Task: estimate the harmonic transition-state theory on RPBE//rev-vdW-DF2 result for the reaction Rh(EtCp)(chd)* → Rh(EtCp)* + chd* on Rh(211) precovered with 7.9 NH per nm² (1.78 nm² cell, chd: 1,3-cyclohexadiene) (remark: any barrier to entering the layer is left out; may be too fast, as any rise to the separated fragments isn't counted).
Answer: log10 of the reactive sticking probability at 300 °C, assuming no blocking by the layer -37.1

Task: estimate the r2SCAN molecular dynamics result for the recoil ejection of SiCl from the surface of Si0.5Ge0.5(100)(2×1) with one H at each end of every dimer, after taking up 0.8 × 10¹⁴ HCl/cm² (kick along the outward normal to the group SiCl as a whole, which has 1 Si-Si and 2 Si-Ge bonds to the surface and whose Si lies 1.93 Å below the highest atom, 1.22 nm² cell at 0 K, one trajectory after a recoil of 8.763 eV).
Answer: normal kinetic energy of SiCl at 10.02 fs 7.83 eV, normal kinetic energy of SiCl at 20.92 fs 5.86 eV, normal kinetic energy of SiCl at 35.04 fs 3.81 eV, normal kinetic energy of SiCl at 50.44 fs 2.76 eV, normal kinetic energy of SiCl at 70.24 fs 1.94 eV and normal kinetic energy of SiCl at 92.24 fs 1.36 eV

Q: What does r2SCAN+rVV10 give for one Ga atom on unsupported 1T-PtSe2 monolayer with one missing Pt atom (where it lands from above) (remark: this method missed its lab check)?
A: The atom height above the monolayer mid-plane is 2.71 angstrom.

Q: What does PBE0-D3(BJ)/SMD//B3LYP-D4 give for the aqueous cleavage of the Si-O bond of SiF3-OSi(OH)3 (a cluster model of SiO2) by acid hydrolysis with H3O⁺ (2 further explicit waters, etchant at 1 mol/L, associative path) (remark: this method missed its lab check; probably too high, as the hydronium must stay beside the bond)?
A: The Gibbs free energy of the fourth intermediate (adduct) relative to the separated reactants at 25 °C is 69.6 kJ/mol, the free-energy difference at 25 °C (fifth transition state, with Si–O cleavage, minus separated reactants) is 78.8 kJ/mol and the Gibbs free energy of the product complex relative to the separated reactants at 25 °C is 44.1 kJ/mol.

Task: estimate the RPBE on r2SCAN geometries result for vanadium diffusion by exchange with a vacancy in tetragonal WSi2 [I4/mmm] (on W's site, paired with a vacancy of W) (remark: not checked against measurements; may not be converged with the cell's size).
Answer: solute–vacancy binding energy (positive = attractive) -0.03 eV

Q: What does RPBE//rev-vdW-DF2 give for the reaction MoO2(acac)2* → MoO(acac)2* + O* on Mo(111) (acac: acetylacetonate) (remark: this method puts whole depositions too far uphill)?
A: The surface reaction energy ΔE, each adsorbate in its own cell is -0.48 eV.

Q: What does r2SCAN+rVV10 give for Pca2₁ HfO2 with 3.12% Y on cation sites and 1.56% F on anion sites (stress-free, one quasi-random Hf31YO63F cell) (remark: not checked against measurements)?
A: The average high-frequency dielectric constant ε∞ is 4.68.

Task: estimate the r2SCAN+rVV10 result for the band of the bend of CH bonded to two C and Ru (the 5th highest in wavenumber of 6 such; 2 modes per cell) at the reacting site after the step RuCp2 → Ru(C5H5)* + C5H5* on clean W(110) surface (1.1 nm² cell) (remark: such values missed their lab check in r2SCAN+rVV10; the product may have lower forms).
Answer: ν̃_harm of the band's lowest-wavenumber component 880 1/cm and maximum harmonic wavenumber among the band's modes 885 1/cm

Task: estimate the PBEsol result for NaTaO3 perovskite ((110) film at +2% biaxial strain, space group Pna21, pseudocubic axes a ≤ b) (remark: the same calculation in PBEsol on the r2SCAN+rVV10 structure missed its lab check).
Answer: a-axis high-frequency permittivity ε∞ 5.25, high-frequency dielectric constant along b 5.25 and ε∞ along c 5.12

Task: estimate the PBEsol ΔSCF on r2SCAN+rVV10 geometries result for an F atom (bonded to Ti of the surface; one of 3 alike) of reacted SF4 (split into S (on Si and Ti), 3 × F (on Ti) and F (on Si and Ti)) on bare C54-TiSi2(001) (coverage 0.64 per nm²) (remark: not checked against measurements; the thin slab distorts; the surface is metastable, as it has a lower form; other products may be lower).
Answer: ΔEB(F 1s) + Φ(adsorbate-free surface), relative to the average over 4 F bonded to S in gaseous SF4 -6.27 eV

Q: What does PBEsol give for the band of the bend of OH bonded to three Zn (mixed with the bend of OH bonded to Mo and Zn; Mo-O stretch of OH bonded to Mo and Zn; the lower in wavenumber of 2 such; one mode per cell) at the reacting site after the step O-H* + MoO2Cl2 → O-MoO2Cl* + HCl on (0001) facet of hexagonal wurtzite ZnO hydroxylated to 5.6 bridging OH sites per nm² (1.1 nm² cell) (remark: not checked against measurements; the slab has an unscreened polarization field; the product may have lower forms; rough, from few k-points)?
A: The per-cell infrared absorption intensity summed over x and y in the surface plane is 30 km/mol.

Task: estimate the rev-vdW-DF2 result for *HCOOH → *COOH + *H on C2H5*-precovered Ru(10-15), 5.9 C2H5* nm⁻² (1.35 nm² cell) (remark: this method missed its lab check on clean surfaces' barriers; the layer has a lower arrangement that the search missed; the search may have missed a lower arrangement of the layer; the clean surface's value is doubtful).
Answer: change in transition-state energy from the clean surface, with both energies relative to the gas 1.34 eV

Q: What does r2SCAN give for an O atom (bonded to 1 In, 1 Ga and 2 Zn at 1.89 to 2.36 Å) in amorphous In-Ga-Zn oxide (In:Ga:Zn = 2:1:2) (defect-free, quenched sample 5) (remark: such values missed their lab check; a learned potential made the glass)?
A: The NQCC C_Q for ¹⁷O is 2.88 MHz and the EFG tensor asymmetry is 0.71.

Task: estimate the r2SCAN on HSE06 geometries result for the Hf_{Si}-Sn_{Si} associate in alpha-quartz SiO2 (charge +1, spin 1/2, about C1 symmetry, nucleus: O with 1 Si at 1.62 Å and 1 Hf at 1.92 Å, 2.56 Å from the atom with the most spin).
Answer: electric quadrupole interaction constant eQV_zz/h of O-17 -2.50 MHz and spin-up minus spin-down electron count in the atom's Voronoi cell 0.061 electrons

Task: estimate the PBEsol on HSE06 geometries result for interstitial H (charge +1; 0.4 Å into the amorphous Si3N4 from the interface; nearest its centre are H at 0.0 Å, N at 1.0 Å and Si at 2.3 Å) in a stack of Si3N4/Si(001) interface (remark: atoms' shifts narrowly missed their lab check; one small model of the interface; a bond of the stack has broken).
Answer: defect-induced N 1s core-level binding-energy shift without final-state effects, for an individual atom 1.0 Å from the defect centre 0.64 eV, initial-state ΔBE(Si 2p) due to the defect (single atom, lower ΔBE of 2 site types 2.3 Å from defect center) 0.30 eV, initial-state Si 2p core-level shift (CLS) in binding energy due to the defect for a single atom at 2.3 Å from its centre (higher in value of 2 inequivalent sites there) 0.38 eV, defect-induced N 1s core-level binding-energy shift without final-state effects, for an individual atom 2.7 Å from the defect centre 0.38 eV, initial-state ΔBE(N 1s) due to the defect (single atom, lower ΔBE of 2 site types 3.1 Å from defect center) 0.26 eV and initial-state N 1s core-level shift (CLS) in binding energy due to the defect for a single atom at 3.1 Å from its centre (higher in value of 2 inequivalent sites there) 0.61 eV

Task: estimate the RPBE//rev-vdW-DF2 result for an adlayer of Me-amd on Al/Ru-terminated RuAl(110) (1.01 nm² cell, Me-amd: N,N'-dimethylacetamidinate) (remark: not checked against measurements).
Answer: average formation energy per adsorbate at a coverage of 1.0 nm⁻², relative to gas-phase CH4, NH3 and H2 4.84 eV, average formation energy per adsorbate at a coverage of 2.0 nm⁻², relative to gas-phase CH4, NH3 and H2 4.89 eV, average formation energy per adsorbate at a coverage of 3.0 nm⁻², relative to gas-phase CH4, NH3 and H2 5.31 eV and average formation energy per adsorbate at a coverage of 3.9 nm⁻², relative to gas-phase CH4, NH3 and H2 5.86 eV